Compound & Space group & Case & Method & Remark & Result \\
\hline
AgHg$_2$InSe$_2$S$_2$ & P1 & - & PBEsol & - & volume 26.3 Å³/atom \\
AlNbO4 & P21212 & +1% biaxial strain in the (100) plane & DSH & - & calculated band gap 4.52 eV \\
SnGeO$_3$ & P$\bar{3}$1m & - & HSE06 & - & onset of strong absorption (10 per μm) 2.753 eV; reflectance at 589 nm 17.61 %; refractive index at 589 nm 2.446; extinction coefficient at 589 nm 0.000; refractive index at 193 nm 2.219; extinction coefficient at 193 nm 0.940 \\
CoNiFeCu & Pmm2 & -1.5% biaxial strain in the (001) plane & EAM (force field) & - & energy relative to the unstrained cell 3.876 meV/atom; mean in-plane stress, positive in tension -3.680 GPa \\
Au$_4$Sn$_2$BiSb & P2 & - & rMS-RPBEl & - & density of states within about 0.4 eV of the Fermi level 0.456 states/eV per atom \\
C6HBr2N3O6 & C2 & - & r2SCAN+D3(BJ) & doubtful & hole mass (harmonic mean over directions) 3.640 m_e \\
CuAgC$_4$N$_6$ & Amm2 & +2% (001) biaxial strain, out-of-plane dimension fixed & LDA & - & calculated band gap 2.35 eV \\
TaTi$_2$ & P6$_3$/mmc & - & PBEsol & - & density of states within about 0.4 eV of the Fermi level 1.674 states/eV per atom \\
Sc3Ir2Mg3 & P-62m & - & PBEsol & - & elastic constant C33 129.3 GPa; elastic constant C44 39.59 GPa; Poisson's ratio (Hill average) 0.338; longitudinal speed of sound in a polycrystal 4.624 km/s; transverse speed of sound in a polycrystal 2.287 km/s; elastic Debye temperature 284.8 K \\
V2GaC & P63/mmc & - & WC & - & density of states within about 0.2 eV of the Fermi level 0.570 states/eV per atom \\
TaCdI4 & C2/m & - & LDA & doubtful: a missing or small moment may come from starting with too little spin, or none & density of states within about 0.2 eV of the Fermi level 0.619 states/eV per atom \\
RuCo$_2$Ni$_2$Si$_{10}$ & R3m & at 12 GPa & PET-OMat-S (machine-learned potential) & - & volume 12.6 Å³/atom \\
Ba$_2$ZnF$_6$ & I4/mmm & - & PBEsol & - & energy of formation -3.38 eV/atom \\
Co2Pt3 & C2/m & - & MACE-MPA-0 (machine-learned potential) & - & bulk modulus 246 GPa \\
alpha-WB & I41/amd & +3% uniaxial strain along [100] & CHGNet 0.3.0 (machine-learned potential) & - & energy relative to the unstrained cell -0.165 meV/atom; uniaxial stress, positive in tension 0.452 GPa \\
BaRuO$_3$ & P6$_3$mc & +3% (10$\bar{1}$0) biaxial strain, out-of-plane dimension fixed & PBEsol+DMFT & - & largest lasting moment of a d shell in the paramagnet 0.804 μB; largest instantaneous moment of a d shell 1.706 μB; mass enhancement of the quasiparticles 1.887 \\
CAl$_4$Br$_6$O & R3m & lattice fixed to that of CAl$_4$Cl$_6$O & LDA & doubtful: this method may have relaxed the cell to another structure than the given one & hole mass (harmonic mean over directions) 0.846 m_e \\
Rb$_2$MgIBr$_3$ & Immm & at 1.5 GPa & M05-2X & - & calculated band gap 7.16 eV \\
Mg$_7$CdSi$_4$ & P$\bar{4}$3m & shear strain of +1.5% between the [110] and [001] directions & r2SCAN & - & mean distance to the nearest neighbour 2.722 Å; shortest distance from Si to its first shell of neighbours 2.702 Å; longest distance from Si to its first shell of neighbours 2.784 Å \\
Ti2Si2MoC5 & P3m1 & P3m1 order with 12% unlike pairs & PET-MAD-S 1.6 (machine-learned potential) & - & bulk modulus 185 GPa \\
SrCaIrGaO6 & Cm & +2% uniaxial strain along [001], other dimensions held & r2SCAN & - & mean distance to the nearest neighbour 2.069 Å; shortest distance from Sr to its first shell of neighbours 2.459 Å; longest distance from Sr to its first shell of neighbours 2.589 Å \\
C$_{18}$H$_{12}$N$_4$ & P$\bar{1}$ & under biaxial strain of +3% in the (001) plane & HSE06+D3 & - & mean electron mass 1.72 m_e \\
In$_2$GaAs$_3$ & C2/m & - & PBEsol & - & volume 21.8 Å³/atom \\
HfTiPd$_4$ & P4$_2$/mmc & - & PET-OMat-S (machine-learned potential) & - & bulk modulus 158 GPa \\
Pt$_7$Pd & Fm$\bar{3}$m & at 6 GPa & optB86b-vdW & - & density of states within about 0.2 eV of the Fermi level 1.840 states/eV per atom \\
FeMnCo$_2$Pt$_8$ & P$\bar{3}$1m & lattice fixed to that of FeMnCo$_2$Ni$_8$ & HSE06 & - & density of states within about 0.4 eV of the Fermi level 0.428 states/eV per atom; spin polarisation near the Fermi level -4.12 %; largest spin moment on one atom 3.578 μB \\
CdHg$_3$MgTe$_5$ & R3m & - & HSE06 & - & calculated smallest direct gap 0.495 eV \\
HgZnSTe & R3m & - & Stillinger-Weber (force field) & - & elastic constant C44 21.65 GPa; Poisson's ratio (Hill average) 0.336; longitudinal speed of sound in a polycrystal 3.809 km/s; transverse speed of sound in a polycrystal 1.893 km/s; elastic Debye temperature 211.8 K \\
Ag$_2$SiSe$_2$S & Cmc2$_1$ & - & MACE-MPA-0 (machine-learned potential) & - & volume 24.3 Å³/atom \\
TiZr$_2$S$_5$Se & Cm & under biaxial strain of -2.25% in the (001) plane & r2SCAN+D3(BJ) & - & lattice constant a 12.97 Å; lattice constant b 3.531 Å; lattice constant c 8.675 Å; density 4.059 g/cm³; mean distance to the nearest neighbour 2.494 Å; shortest distance from S to its first shell of neighbours 2.424 Å \\
Cr$_3$AgSe$_8$ & C2/m & AFM, alternating (010) planes & HSEsol & - & largest spin moment on one atom 3.221 μB \\
Ga2SeSTe & Cc & +3% shear strain between [010] and [001] & PBEsol & - & onset of strong absorption (10 per μm) 2.331 eV; reflectance at 589 nm 30.81 %; refractive index at 589 nm 3.478; extinction coefficient at 589 nm 0.232; refractive index at 193 nm 1.813; extinction coefficient at 193 nm 2.070 \\